Computed values

| Formula | Space group | Method | Remark | Enthalpy of formation [eV per atom] |
|---|---|---|---|---|
| CdHgZn2Se4 | I-4 | GAM | - | -0.42 |
| Sr2SF2 | I4/mmm | PBEsol | - | -3.17 |
| MoWTi2Si4 | Pmm2 | optB88-vdW | doubtful: it includes the strain energy of another functional's geometry | -0.19 |
| SrCaNBr | R-3m | PBEsol | - | -1.47 |